Within r2SCAN+rVV10, a bilayer of α-In₂Se₃-type In₂Te₃, top layer fourfold side down and bottom layer fourfold side up, sliding from AcBbA BcCaB to AcBbA CaAbC stacking (site order: bottom to top, uppercase = anion) (remark: not checked against measurements) is found to have a magnitude of the electrostatic potential difference between the vacua on either side of a lone α-In₂Se₃-type In₂Te₃ layer on this lattice of 1.005 V, a 2D elastic coefficient C11 for an individual layer of 62.7 N/m and a 2D elastic coefficient C12 for an individual layer of 24.2 N/m.